Computed values

1. CaSb4Te7 (#164): HSE calculated least direct gap 0.61 eV
2. SnGe2O6 (#15): r²SCAN net magnetic moment 0.00 μB per atom
3. Sc2Ba3F12 (#127): diffusion Monte Carlo on cohesion (with LDA's fixed nodes) cohesive energy by diffusion Monte Carlo 5.70 eV per atom
4. GdLa2O3 (#71): r²SCAN net magnetic moment 0.00 μB per atom
5. CuTi5Sb3 (#193): r²SCAN volume 17.5 Å³ per atom
6. CuLa3O6 (#10): r2SCAN+U net magnetic moment 0.00 μB per atom
7. Zn2CdTe3 (#9), (101) facet: r2SCAN+rVV10 surface energy 0.41 J/m²
8. Ga3Fe2Mn (#65), (100) facet: r²SCAN work function 4.61 eV
9. TiCa2O4 (#139): r²SCAN formation energy -2.65 eV per atom
10. LuThSe2 (R-3m), (10-14) surface: r²SCAN surface energy 0.62 J/m²
11. Ba2H3I (#164): derived from diffusion Monte Carlo on cohesion (with LDA's fixed nodes) and from the RPA on formation and cohesion (on r2SCAN's orbitals) shortfall of the RPA's cohesive energy 0.16 eV per atom
12. Ca5P8 (#12), (131) facet: r2SCAN+rVV10 surface energy 0.77 J/m²
13. HfCs2S3 (#63): derived from r2SCAN and from the RPA on formation and cohesion (on r2SCAN's orbitals) heat of formation per volume by the RPA 8.30 kJ/cm³
14. Pd5Mn3 (#65), (221) facet: r²SCAN surface energy 1.56 J/m²
15. CuV6O15 (P1): r2SCAN+U (remark: the magnetic order is undecided) net magnetic moment 0.05 μB per atom
16. disodium ditelluride (#194): HSE calculated least direct gap 1.00 eV, density 3.87 g/cm³, energy above competing phases 12 meV/atom